Crystal & System & Method & Remark & Result & expt. \\
\hline
RhBi$_2$ contact to AlGaSb$_2$(001) & - & r2SCAN with HSE06 band edges & this method failed its lab check & n-SBH 0.59 eV; p-SBH 0.26 eV & - \\
TiO$_2$(110) (P4$_2$/mnm) deposited on CdSiAs$_2$(101) & - & r2SCAN+rVV10 & - & work of separation 0.44 J/m^2; minimum distance across the interface d$_{min}$ 2.31 Å; interfacial dipole shift 0.27 eV & - \\
Na(110) on TiAl-ended Ti3AlC(001) (antiperovskite structure) & - & r2SCAN+rVV10 & - & work of separation 1.06 J/m^2; W$_{ad}$ (capped at 2γ_metal) 0.53 J/m^2; wetting angle 0 degrees; separation between the metal and substrate slabs 2.79 Å & - \\
crystalline W$_3$YN$_4$ deposited on ZrO$_2$, with 7 interfacial O atoms per nm² & - & r²SCAN & a learned potential made the glass & work function Φ of the detached electrode 4.314 eV & - \\
SnZr deposited on SiO$_2$ & - & r2SCAN with HSE06 band edges & a learned potential made the glass; doubtful & p-SBH 5.022 eV & - \\
Nb$_3$Ir contact to O-terminated diamond(111) & - & r2SCAN with HSE06 band edges & this method failed its lab check & n-SBH 3.44 eV; p-SBH 1.85 eV & - \\
Sn$_{0.6}$Ta$_{0.4}$O$_{2.2}$ in contact with GaN & - & r2SCAN with hybrid band edges & a learned potential made the glass; this method failed a lab check: barrier for electrons & conduction band offset (CBO, the insulator relative to the semiconductor) 0.011 eV & - \\
trigonal SiO$_2$(10$\bar{1}$0) deposited on Rh(111) & - & r2SCAN+rVV10 & this method missed its lab check & film electronic permittivity (out-of-plane) 2.43 & - \\
Cu contact to Si(001) & - & r²SCAN & - & areal energy density of the interface 0.95 J/m^2 & - \\
crystalline Nb$_3$Al deposited on HfO$_2$, with 2 interfacial O atoms per nm² & - & r2SCAN with HSE06 band edges & a learned potential made the glass; doubtful & p-SBH 4.081 eV & - \\
PtSi(011) deposited on Sr$_2$NBr(0001) & - & r2SCAN+rVV10 & this method failed a lab check: work of separation & work of separation 0.35 J/m^2 & - \\
PtCoO$_2$(0001) contact to Pd$_3$P$_2$S$_8$(0001) & - & r2SCAN+rVV10 with HSE06 band edges & this method failed a lab check: a barrier's change between two metals on one substrate & n-SBH 1.00 eV; p-SBH 1.52 eV & - \\
CaF$_2$(111)/GeSb$_2$Te$_4$(0001) interface & - & r2SCAN+rVV10 with HSE06 band edges & - & valence-band edge of the film above that of the substrate -5.53 eV & - \\
RhSn$_2$ contact to diamond(110) & - & r2SCAN with HSE06 band edges & this method failed its lab check & n-SBH 4.07 eV; p-SBH 1.23 eV & - \\
In0.1875Ga0.8125As0.875P0.125/AlAs0.6875P0.3125 on GaAs(110) & - & HSE06+SOC & - & conduction-band edge of the second layer above that of the first layer 0.092 eV; valence-band edge of the first layer above that of the second layer 0.709 eV; calculated E$_g$(first layer) 1.182 eV; calculated E$_g$(second layer) 1.983 eV & - \\
CuAl contact to ZnSe(001) & - & r2SCAN with HSE06 band edges & this method failed its lab check & n-SBH 0.94 eV; p-SBH 1.35 eV & - \\
Mg contact to BAs(001) & - & r²SCAN & - & areal energy density of the interface -0.16 J/m^2 & - \\
Al$_2$O$_3$ in contact with GaN(0001) & - & r2SCAN with dielectric-dependent hybrid r2SCAN band edges & a learned potential made the glass; this method failed its lab check & valence band offset (VBO, barrier for holes) 1.86 eV; barrier from the valence band of the semiconductor to the conduction band of the insulator 5.50 eV & the interface of GaN with Al2O3: valence band offset 1.2 eV (GaN's edge is the higher, ALD Al2O3, F-N plot) \\
CdZnTe$_2$(001) [zincblende (100)]/Ba$_3$TiS$_5$(001) interface & - & r2SCAN+rVV10 with HSE06 band edges & - & valence-band edge of the film above that of the substrate -0.33 eV; conduction-band edge of the film above that of the substrate -1.00 eV & - \\
Ta(110) on a baddeleyite-structured ZrO$_2$($\bar{1}$11) substrate & - & r2SCAN+rVV10 & - & separation between the metal and substrate slabs 1.41 Å & - \\
H as an interstitial at the interface of Ge on Si0.25Ge0.75(001) & 1.59×10¹⁴ per cm² & HSE06 & the alloy is an ordered stand-in & energy of the interstitial configuration in the interior of the Si$_{0.25}$Ge$_{0.75}$ layer, measured from the primary interface site -0.11 eV; interfacial interstitial energy relative to the main interface site 0.00 eV; energy of an interstitial in bulk Ge relative to the main interface site 0.06 eV & - \\
MgAu(100) deposited on BaBr$_2$(100) & - & r2SCAN+rVV10 & - & minimum distance across the interface d$_{min}$ 2.82 Å; interfacial dipole shift 0.19 eV & - \\
Cr$_3$Si contact to InP(110) & - & r²SCAN & - & areal energy density of the interface 2.04 J/m^2 & - \\
Bi$_{12}$GeO$_{20}$(110) deposited on KNdTe$_2$(10$\bar{1}$4) & - & r2SCAN+rVV10 & - & work of separation 0.65 J/m^2; minimum distance across the interface d$_{min}$ 2.27 Å; interfacial dipole shift -0.74 eV & - \\